{"compound": "gallium monophosphide", "system": "interstitial chromium (Crᵢ) diffusion, q = +1, unpaired electrons: 5", "method": "HSE06", "barrier to long-range migration in 3D [eV]": 0.75}
{"compound": "AlN", "system": "Cr migration by the interstitial mechanism, wurtzite, charge +3, unpaired electrons: 3", "method": "HSE06", "remark": "this method missed its lab check", "migration barrier in the (0 0 1) plane [eV]": 2.36}
{"compound": "Y3Al5O12", "space_group": "Ia-3d", "system": "Ga migration by the interstitial mechanism, garnet, charge +3", "method": "r2SCAN", "E_mig for 3D diffusion [eV]": 0.98}
{"compound": "4H-carborundum", "system": "vacancy-assisted diffusion of substitutional boron on silicon sites, q = -2, unpaired electrons: 3", "method": "RPA+ on r2SCAN's orbitals", "remark": "The program warned of lost_moment; this method missed its lab check", "migration barrier in the (0 0 1) plane [eV]": 3.44}
{"compound": "fluorite-type calcium difluoride", "system": "interstitial silver (Agᵢ) diffusion, q = 0, unpaired electrons: 1", "method": "HSE06", "E_mig for 3D diffusion [eV]": 0.98}
{"compound": "Y2O3", "space_group": "Ia-3", "system": "Fe migration by the interstitial mechanism, bixbyite, charge +3, unpaired electrons: 5", "method": "r2SCAN", "E_mig for 3D diffusion [eV]": 1.33}
{"compound": "zinc telluride", "system": "vacancy-assisted diffusion of substitutional magnesium on zinc sites, q = -2", "method": "r2SCAN", "E_mig for 3D diffusion [eV]": 1.37, "energy of the highest saddle point for an impurity jump [eV]": 0.72}
{"compound": "β-gallia", "system": "interstitial nickel (Niᵢ) diffusion, q = +1, unpaired electrons: 1", "method": "CCSD(T) embedded in RPA+", "remark": "The program warned of embedding_open_shell_cut; this method missed its lab check", "migration barrier along [0 1 0] [eV]": 0.11}
{"compound": "gallium(III) antimonide", "system": "interstitial beryllium (Beᵢ) diffusion, q = +2", "method": "HSE06", "remark": "r2SCAN's barrier changed by +0.40 eV from the smaller supercell to the larger, so it may not be converged in the cell's size", "E_mig for 3D diffusion [eV]": 0.35}
{"compound": "zinc-blende ZnS", "system": "interstitial platinum (Ptᵢ) diffusion, q = 0", "method": "HSE06", "remark": "this method missed its lab check", "barrier to long-range migration in 3D [eV]": 1.04}
{"compound": "iridium", "system": "interstitial boron (Bᵢ) diffusion", "method": "r2SCAN", "E_mig for 3D diffusion [eV]": 2.36}
{"compound": "2H-YCuO₂", "system": "interstitial copper (Cuᵢ) diffusion, ion charge: 1, path: the easiest", "method": "HSE06 on a learned potential's paths", "diffusion energy barrier [eV]": 0.42}
{"compound": "hexagonal lanthanum(III) oxide", "system": "vacancy-assisted diffusion of substitutional nitrogen on oxygen sites, q = -1", "method": "RPA+ on HSE06's orbitals", "remark": "At the highest saddle the closed shell isn't the lowest electronic state; this method missed its lab check", "migration barrier in the (0 0 1) plane [eV]": 2.06}
{"compound": "HfZrO4", "space_group": "Pc", "system": "Ti migration by the interstitial mechanism, ordered ferroelectric, charge +4", "method": "HSE06", "remark": "The lowest form's or the saddle's largest moves, in the smaller cell and then in HSE06, add up to over 0.8 Å, so HSE06's value is less sure", "migration barrier along [1 0 0] [eV]": 2.92}
{"compound": "bulk 2H-tungsten(IV) sulfide", "system": "interstitial arsenic (Asᵢ) diffusion, q = -1", "method": "r2SCAN", "remark": "In r2SCAN a form with the displaced host atom further from the guest, or the host further rearranged, lies up to 0.3 eV below the lowest compact form", "migration barrier in the (0 0 1) plane [eV]": 0.86}
{"compound": "aluminium arsenide", "system": "interstitial zinc (Znᵢ) diffusion, q = 0", "method": "HSE06", "remark": "In earlier runs, with structures that HSE06 relaxed itself, its barrier was 0.97 eV, so r2SCAN's may not suit this or the later methods", "barrier to long-range migration in 3D [eV]": 1.09}